Calculated properties

[transition-state theory on ωB97M-V//r²SCAN+rVV10] amorphous Al2O3 with 7.2 OH per nm², reaction C4H7O2* + H* → nPrCOOH at a full inhibitor layer of butanoic acid (bound by nPrCOOH + OH* → C4H7O2* + H2O; 4.5 per nm²), 1.11 nm² cell (remark: r2SCAN+rVV10 missed its lab check on layers' densities and losses; one patch of a glass that a learned potential made; the slab has a lower form): forward Arrhenius activation energy at 250 °C = 1.25 eV, base-10 logarithm of the forward rate constant in s⁻¹ at 250 °C = 1.2, log10 of the back-reaction rate constant in s⁻¹ at 250 °C = 10.8
[ωB97X-D3(BJ)] the transition state of the gas-phase reaction MoOF4 + Si(OCH3)(OSiH3)3 → MoO(OSi(OSiH3)3)F3 + CH3F, singlet path; second reactant: a molecular model of a methoxy group; surface modeled: silica: magnitude of the imaginary vibrational frequency = 618 cm^-1, Hirshfeld group charge Q of the atoms originating from the first reactant = -0.20 e
[ωB97X-D3(BJ)] gaseous ReOCl, name: chlorooxorhenium: distance between Re and O = 1.657 Å, distance between Re and Cl = 2.219 Å, θ_Cl-Re-O = 134 deg
[PBE0-D3(BJ)//ωB97X-D3(BJ)] the gas-phase silylation TiF4 + Si2H6 → Ti(SiH3)F3 + SiH3F (remark: not checked against measurements): enthalpy change from reactants to products at 298 K = 74.5 kJ/mol
[ωB97M-V/SMD//B3LYP-D4] the aqueous oxidation of the Ge-Si bond of Ge(SiH3)(OH)2-SiH3 (a cluster model of SiGe) by H2O2, 1 further explicit water, etchant at 1 mol/L, multistep oxidation (remark: this method missed its lab check): ΔE_elec of the product complex vs. separated reactants = -499.9 kJ/mol
[r2SCAN meta-GGA] melt-quenched amorphous InGaZnO4 (quench rate 270 K/ps), In atom (neighbours O at 2.07, 2.13, 2.19, 2.20, 2.20 and 2.45 Å; nearest metal Zn at 2.93 Å; 4.3 Å from the defect) at interstitial H (charge 0; as H on metal; nearest metals Zn at 1.8 Å, Zn at 2.0 Å, In at 2.3 Å, Ga at 2.7 Å and Ga at 3.1 Å) (remark: a learned potential made the glass; this form is never the stable one in HSE06): N_s↑ − N_s↓ in the atom's PAW sphere = -0.002 electrons, p-orbital spin population in the atom's PAW sphere = 0.000 electrons, d component of the site-projected spin magnetisation (PAW sphere) = 0.003 electrons
[transition-state theory on ωB97M-V//r²SCAN+rVV10] a-Ta2O5 (4.7 OH/nm²), reaction C2H5O* → C2H4 + O* + H* at a full inhibitor layer of ethanol (bound by EtOH + OH* → C2H5O* + H2O; 4.7 per nm²), 1.27 nm² supercell (remark: r2SCAN+rVV10 missed its lab check on layers' densities and losses; one patch of a glass that a learned potential made; the loss may only thin the layer; the slab has a lower form): log10 of the site-normalised net rate (s⁻¹) at 150 °C, parallel reactions not considered = -13.4, log10 of the site-normalised net rate (s⁻¹) at 250 °C, parallel reactions not considered = -8.4, log10 of the site-normalised net rate (s⁻¹) at 350 °C, parallel reactions not considered = -5.0, log10 of the site-normalised net rate (s⁻¹) at 450 °C, parallel reactions not considered = -2.5
[optB86b-vdW] parallel bilayer of boron phosphide on MoS2 in AbA Ca stacking, stacking notation starts at the bottom, capitals mark anions, common in-plane lattice imposed on the layers (remark: not checked against measurements): electrostatic potential of the top vacuum region relative to the bottom one = 218.1 mV, rigid-layer compressional mode frequency = 53.6 cm^-1
[r²SCAN+rVV10] P42/nmc-phase HfO2 (tetragonal), lattice-matched to the polar phase's (001) plane under -1% biaxial strain, in its own preferred orientation by energy (remark: not checked against measurements): shortest edge length of the pseudo-cubic unit cell = 4.968 Å, b_pc (a_pc ≤ b_pc ≤ c_pc) = 5.067 Å, pseudocubic long-axis length = 5.179 Å
[harmonic free energies on optB88-vdW//rev-vdW-DF2] NH3-covered Ir(111), surface cell area 1.03 nm² (remark: rough, and ignores reactions): equilibrium surface coverage at 200 °C under 10 Pa of NH3 = 1.0 per nm², equilibrium surface coverage at 300 °C under 10 Pa of NH3 = 0.0 per nm², equilibrium surface coverage at 400 °C under 10 Pa of NH3 = 0.0 per nm²
[r2SCAN meta-GGA] tungsten mononitride (WN) (Pm-3m), F trapped at a vacancy of W (remark: not checked against measurements; the lowest interstitial has a host atom off its site, which may take a high barrier to reach; in the undisturbed crystal it would dissolve less, bind to vacancies much more strongly and perhaps move faster): log₁₀ c_v for 50% F trapping at 100 °C (c_v in vacancies per host atom) = -45.7, log₁₀ c_v for 50% F trapping at 400 °C (c_v in vacancies per host atom) = -25.6, log₁₀ c_v for 50% F trapping at 800 °C (c_v in vacancies per host atom) = -16.3
[r2SCAN meta-GGA] regular O site near the interface between amorphous InGaZnO4 and amorphous Al2O3 on top of it, 6.6 Å into the amorphous InGaZnO4 from interface 2, total charge +1, reaction: O-H → H on another O, sought towards the channel's middle (remark: one path at one site in one model; may include a change elsewhere in the stack; the products have a lower arrangement; only H's modes are counted; not checked against measurements): zero-point energy correction to the forward activation energy, with hydrogen = -0.139 eV, ZPE(TS) − ZPE(initial state), D isotope = -0.098 eV, zero-point energy correction to the reverse barrier for hydrogen = -0.124 eV, zero-point energy correction to the reverse barrier for deuterium = -0.088 eV, zero-point energy correction to the reaction energy, with hydrogen = -0.015 eV, ZPE correction to the reaction energy (D) = -0.011 eV
[r2SCAN meta-GGA] wurtzite zinc(II) oxide, (V_Zn–N_O) defect complex, ground-state configuration in each charge state (remark: not checked against measurements): algebraically smallest eigenvalue of P_ij, the elastic dipole tensor, in the +1 charge state with E_F at the valence-band edge (positive if the crystal expands) = 10.5 eV, intermediate principal value of the force dipole tensor (elastic dipole, positive for dilation of the crystal) in the +1 charge state, E_F at the valence band top = 11.6 eV, highest principal component of the elastic dipole tensor, P_max (charge state +1, Fermi level at the valence band maximum, positive for expansion of the host) = 13.4 eV
[LDA on r²SCAN geometries] titanium monocarbide (TiC) (Fm-3m), slip by 1/6[-1-12] on (111) (remark: not checked against measurements; the energy rises all the way to the end): unstable stacking-fault energy, relaxed only along the normal = 3051 mJ/m²
[ωB97X-D3(BJ)] gaseous Al(OH)2⁻, singlet, anion of: dihydroxoaluminium: Hirshfeld atomic charge of Al = -0.21 e, Hirshfeld charge of the least positive hydroxo (OH) ligand = -0.41 e, highest net Hirshfeld charge of any hydroxido ligand = -0.39 e
[HSE06 hybrid DFT] V_O defect in amorphous In-Ga-Zn oxide, In/Ga/Zn = 3/2/1, realization no. 6 of the 174-atom cell (remark: a learned potential made the glass; not checked against measurements; the RPA puts such levels lower in energy): (+2/0) charge transition level below the conduction band minimum, between the most stable site of each charge state = -0.34 eV